With LDA on r2SCAN+rVV10 geometries, we obtain for a free-standing (110) film of 6 cation layers cut from tetragonal (P42/nmc) ZrO2 (indexed on a 3.6 × 3.6 × 5.2 Å cell, with 2 × (O replaced by 2 F) on each face per 26 Å² cell) (remark: not checked against measurements; the bare film is only metastable; it may have no barrier to the lower form; only metastable) a ΔE_rxn per O exchanged for 2 F (clean-slab reference, HF consumed, H₂O formed, negative if favored) of -2.918 eV.
With one-shot HSE06 on r2SCAN+rVV10 orbitals and geometries, we obtain for a Pca2_1 HfO₂ (101) slab in vacuum (8 cation layers) (c as the polar axis, uptake of 3 HCl per surface in a 36 Å² cell) (remark: not checked against measurements; includes the effect of the field from its faces' net charge; the bare film is only metastable; it may have no barrier to the lower form; only metastable) a ΔE_ads per HCl vs. the bare slab (exothermic if negative) of -1.293 eV.
Calculations on a free-standing Hf₀.₅Zr₀.₅O₂ slab (parent phase: antipolar orthorhombic Pbca, orientation: (010), cation layers: 6) (Miller indices referred to a 10.0 × 5.2 × 5.1 Å cell, alternating Hf and Zr planes, 5 H₂O adsorbed per 51 Å² cell on each surface) with LDA on r2SCAN+rVV10 geometries (remark: the same calculation in r2SCAN+rVV10 missed its lab check; the bare film is only metastable) yield a ΔE_ads per H₂O vs. the bare slab (exothermic if negative) of -1.668 eV.